Simulation summary

[r2SCAN] LaSiGeTaO8 [I-4m2] (remark: doubtful): electron effective mass = 2.34 m_e
[PBEsol] KLaZr₂O₆ [I4̄2m], (001)-plane biaxial strain: -2.4%: electron effective mass = 1.10 m_e
[SCAN] SnGeHf2O6, sheet, +0.5% biaxial strain in its plane: electron effective mass = 1.16 m_e
[PBEsol+D3] GaAl₂N₂P [P2₁], +3% [100] uniaxial strain: electron effective mass = 0.40 m_e
[optB86b-vdW] ordered Sc₀.₅Al₀.₅N [P4/mmm], sheared by +1.5% between the [100] and [001] axes: electron effective mass = 0.23 m_e
[TPSS] ordered TiSn₀.₅Ge₀.₅O₄ [Cmm2], using the Si₂SnGeO₈ cell parameters: electron effective mass = 1.16 m_e
[vdW-DF-C09] Li₂TaSbO₆ [R3]: electron effective mass = 0.70 m_e
[GLLB-SC] 4H-SiC [P63mc], -1% biaxial strain in the (0001) plane: electron effective mass = 0.36 m_e [lab value: unstrained SiC (4H, P63mc): electron mass = 0.36 m_e (300 K)]